Q: What does HISS give for As replacing N in beta-silicon nitride (P63/m) (on the N site with 3 Si neighbours at a mean 1.74 Å, net spin 1 μB at charge -1 and 0 μB at charge -2, in a metastable form at charge -1) (remark: one charge is never the lowest (negative U); such values missed their lab check)?
A: The vertical emission energy if radiative (electron capture at charge -1) is 1.30 eV, the vertical photoionization energy (electron release from charge -2) is 3.35 eV, the vertical emission energy if radiative (hole capture at charge -2) is 3.28 eV and the vertical photoionization energy (hole release from charge -1) is 5.32 eV.

Q: What does transition-state theory on HSE06-D3(BJ)//r2SCAN+rVV10 give for the reaction [C6H5N]H* + AlMe3 → [C6H5N]AlMe2* + CH4 (AlMe3 = trimethylaluminium) at a full inhibitor layer of aniline (bound by aniline + OH* → C6H6N* + H2O; 4.5 per nm²) on a-Al2O3 (7.2 OH/nm²) (1.11 nm² cell, gas at 10 Pa) (remark: not checked against measurements; one patch of a glass that a learned potential made; the slab has a lower form; with estimated vibrations)?
A: The log10 of the net rate per site in s⁻¹, ignoring competing reactions (150 °C) is -22.9, the log10 of the net rate per site in s⁻¹, ignoring competing reactions (250 °C) is -19.2 and the log10 of the net rate per site in s⁻¹, ignoring competing reactions (350 °C) is -16.7.

Q: What does RPBE//r2SCAN+rVV10 give for the etch step (*Si)2(*SiF)GeF → the surface without it + GeF2(g) (GeF2 leaving, with its neighbour's F; Ge in place of the reacting Si atom) on Si(100)-(2×1), with one F on each dimer atom (1.18 nm² cell) (remark: not checked against measurements; for the first to leave a perfect terrace)?
A: The reaction energy (to the adsorbed products, before desorption) is 3.53 eV.

Q: What does PBEsol give for a 3-atom Rh cluster on bare β-Mo2N(001) (lowest form found, unreacted with the surface) (remark: the same calculation in r2SCAN+rVV10 missed its lab check; rests on an intact structure that is metastable against reacting with the surface)?
A: The binding energy per atom against isolated adatoms (positive if bound) is -0.08 eV, the energy to detach one atom as an isolated adatom is 0.38 eV, the energy per atom relative to the bulk metal is 0.74 eV and the binding energy per atom against free atoms (positive if bound) is 5.93 eV.

Task: estimate the r2SCAN+rVV10//rev-vdW-DF2 result for the reaction 3 MoO2F2(g) + 2 CH3CH2I(g) → Mo(s) + 2 MoOF3(g) + 4 CO(g) + 5 H2(g) + 2 I(g) (remark: this method missed its lab check, putting depositions too far uphill).
Answer: electronic reaction energy 12.45 eV, reaction free energy with each gas at 1 bar (200 °C) 6.22 eV, reaction free energy with each gas at 1 bar (300 °C) 5.14 eV and reaction free energy with each gas at 1 bar (400 °C) 4.07 eV

Task: estimate the transition-state theory on optB88-vdW//r2SCAN+rVV10 result for the reaction Hf(MeCp)2Me2 → Hf(MeCp)2Me* + Me* (Hf(MeCp)2Me2 = dimethylbis(methylcyclopentadienyl)hafnium) on bare Pt(111) slab (1.07 nm² cell, gas at 10 Pa) (remark: r2SCAN+rVV10 missed its lab check on sticking probabilities; a lower, reacted state exists; its electronic state is in doubt; with estimated vibrations).
Answer: log10 of the rate constant of the reaction from the adsorbed state in s⁻¹ (250 °C) 10.4

Q: What does LC-ωPBE-D3(BJ)/SMD//B3LYP-D4 give for the aqueous cleavage of the Si-H bond of SiH3-H by HF (3 further explicit waters, etchant at 1 mol/L, associative path) (remark: this method missed its lab check)?
A: The Gibbs energy barrier at 25 °C (largest rise from the reactants or any minimum reached first) is 83.2 kJ/mol and the log10 of the Eyring rate per bond in s⁻¹ (25 °C, 1 mol/L of etchant) is -1.8.

Task: estimate the LAK ΔSCF on r2SCAN geometries result for a Zn atom (neighbours O at 1.88, 1.90, 1.93 and 2.30 Å; nearest metal In at 3.01 Å) in amorphous ternary oxide containing indium and zinc in a mole ratio of 1 to 1 (defect-free, quenched sample 2) (remark: not checked against measurements; a learned potential made the glass).
Answer: core-level Zn 2p binding-energy shift (relative to its element's mean in the defect-free film) 0.26 eV

Task: estimate the r2SCAN + spin-orbit coupling result for TaPd (P4/nmm) (r2SCAN structure).
Answer: mean Fermi velocity 5.78 ×10⁵ m/s

Task: estimate the r2SCAN+rVV10 result for the reaction O-Zr(NMe2)3* → O-Zr(NMe2)(NMeCH2)* + HNMe2 (hydrogen transfer between ligands; following O-H* + Zr(NMe2)4 → O-Zr(NMe2)3* + HNMe2; the grafted Zr is bonded to two O of the surface) on hydroxylated monoclinic ZrO2(-111) surface with a bridging OH density of 4.5 nm⁻² (1.33 nm² cell).
Answer: Bader charge of the reacting Zr atom at the transition state 2.41 e, Bader charge of the reacting N atom at the transition state -1.21 e, Bader charge of the reacting C atom at the transition state -0.03 e and Bader charge of the reacting H atom at the transition state 0.28 e

Task: estimate the a collision-limit estimate on ωB97M-V//PBE0-D3(BJ) result for the gas-phase reaction RhCp(CO)(py) → RhCp(CO) + pyridine (py: pyridine) (remark: not checked against measurements; a ground state's spin is unsure).
Answer: log10 of an upper bound on the high-pressure rate constant in s⁻¹ (200 °C) 3.2, log10 of an upper bound on the high-pressure rate constant in s⁻¹ (300 °C) 5.9 and log10 of an upper bound on the high-pressure rate constant in s⁻¹ (400 °C) 7.8

Q: What does B2GP-PLYP-D3(BJ)//ωB97X-D3(BJ) give for the gas-phase dissociative electron attachment e⁻ + CuF(dmap) → Cu(dmap)⁻ + F (dmap: 1-dimethylamino-2-propoxo) (remark: not checked against measurements)?
A: The thermochemical threshold energy at 0 K is 3.58 eV.

Task: estimate the rev-vdW-DF2//r2SCAN+rVV10 result for the reaction MoCl3* → MoCl2* + Cl* (further dissociation; following MoCl5 → MoCl4* + Cl* and then MoCl4* → MoCl3* + Cl*; the grafted Mo is bonded to five Co of the surface) on uncovered Co(0001) surface (0.84 nm² cell) (remark: not checked against measurements; the reference surface isn't in its lowest form).
Answer: activation barrier (from the start of the path) 0.15 eV and reverse barrier 0.11 eV

Task: estimate the r2SCAN result for an H atom (neighbours Zn at 1.79 Å (which has 4 O); nearest O at 2.00 and 2.31 Å) with the most spin in its sphere at interstitial H (charge 0; as H on metal; nearest metals Zn at 1.8 Å, Ga at 2.3 Å, Zn at 2.4 Å, Ga at 2.5 Å and Ga at 3.3 Å) in amorphous InGaZnO4 (cooled at 270 K/ps) (remark: a learned potential made the glass; the structure isn't a minimum in HSE06; this form is never the stable one in HSE06).
Answer: isotropic ¹H hyperfine coupling 1005 MHz, principal ¹H hyperfine value (smallest in size) 1002 MHz, principal ¹H hyperfine value (middle in size) 1007 MHz and principal ¹H hyperfine value (largest in size) 1008 MHz

Task: estimate the ωB97M-V//ωB97X-D3(BJ) result for removal of one neutral chlorine atom from gaseous InCl(PH3)⁻ to leave In(PH3)⁻ (remark: not checked against measurements).
Answer: dissociation energy at 0 K 4.63 eV

Task: estimate the B2GP-PLYP-D3(BJ)//ωB97X-D3(BJ) result for the ion-pair process e⁻ + BCl2(AsH3) → [BCl2]⁻ + [AsH3]⁺ + e⁻ (gas phase) (remark: not checked against measurements).
Answer: thermochemical threshold energy at 0 K 8.85 eV

Task: estimate the optB88-vdW//rev-vdW-DF2 result for the reaction Al(CH3)3Cl* + TiCpCl2* → Ti(CH3)CpCl2* + Al(CH3)2Cl* on Al-terminated γ-TiAl(110) (remark: the same calculation in rev-vdW-DF2 missed its lab check; a lower minimum lies just before the saddle; only an estimate, as no saddle converged).
Answer: activation barrier from the separately adsorbed reactants 1.41 eV

Q: What does r2SCAN+rVV10 give for Gd-substituted polar orthorhombic ZrO2 with Gd on 6.25% of cation sites and 1.56% of the O sites vacant to compensate it ((111) film at +2% biaxial strain, one quasi-random Zr30Gd2O63 cell, uniform polarization reversal with oxygen crossing the cation planes, through Pbcm)?
A: The mean travel of the anions relative to the cations is 0.800 Å and the effective charge of an anion over its travel is -2.00 e.

Q: What does r2SCAN give for a Zn atom (bonded to 4 O; 3.92 Å from the defect) at interstitial H (charge +1; as a hydroxyl; nearest metals Ga at 2.4 Å, In at 2.4 Å, In at 2.7 Å, Zn at 2.8 Å and Zn at 3.0 Å) in amorphous mixed oxide of indium, gallium and zinc in the atomic proportions 2:1:2 (remark: such values missed their lab check; a learned potential made the glass)?
A: The quadrupole coupling C_Q of ⁶⁷Zn is 30.5 MHz and the field-gradient asymmetry η is 0.20.

Task: estimate the B3LYP-D4/C-PCM result for the second intermediate in the aqueous cleavage of the Si-H bond of Si(GeH3)(SiH3)(OH)-H (a cluster model of SiGe) by F⁻ (3 further explicit waters, etchant at 1 mol/L, associative path; at this point: with the bond broken and a new group on the center).
Answer: Si-H distance (bond to the leaving group) 3.457 Å, Si-F distance (new bond) 1.650 Å and angle between the new bond and the bond to the leaving group 139 degrees

Task: estimate the rev-vdW-DF2 result for out-diffusion of hydrogen at the (100) face of iridium (1.7 H atoms/nm², from its most stable site up to 2.15 Å deep to that on the surface) (remark: the real surface reconstructs, unlike this one).
Answer: overall barrier (without zero-point energy) 0.25 eV, zero-point correction to the barrier 0.06 eV and rate prefactor (300 °C) 5.9e+12 s⁻¹

Q: What does transition-state theory with Eckart tunneling on r2SCAN-D4//ωB97X-D3(BJ) give for the gas-phase reaction Si(CH3)3(OCH3) + SiH(NH2)3 → SiH(CH3)3 + Si(NH2)3(OCH3) (second reactant: a molecular model of a hydride on nitride; surface modeled: silicon nitride) (remark: not checked against measurements)?
A: The log10 of the rate constant in cm³ molecule⁻¹ s⁻¹ (100 °C, high-pressure limit) is -31.0, the log10 of the rate constant in cm³ molecule⁻¹ s⁻¹ (200 °C, high-pressure limit) is -27.9, the log10 of the rate constant in cm³ molecule⁻¹ s⁻¹ (300 °C, high-pressure limit) is -25.9 and the log10 of the rate constant in cm³ molecule⁻¹ s⁻¹ (400 °C, high-pressure limit) is -24.4.

Task: estimate the PBEsol on rescaled r2SCAN geometries result for a freestanding 1.81 nm (110) film of molybdenum disilicide (MoSi2) (I4/mmm) (8 atomic layers, with 5.6 N atoms/nm² adsorbed in an ordered layer on the top face) (remark: not checked against measurements).
Answer: adsorption energy per N atom (against ½ N2, negative if bound, without zero-point energy) -0.64 eV

Q: What does B3LYP-D4/C-PCM give for the intermediate in the aqueous cleavage of the Si-C bond of Si(OH)F2-CH2SiH3 (a cluster model of SiC or SiCO) by water (3 further explicit waters, in pure water, associative path; at this point: adduct)?
A: The Si-C distance (bond to the leaving group) is 1.859 Å.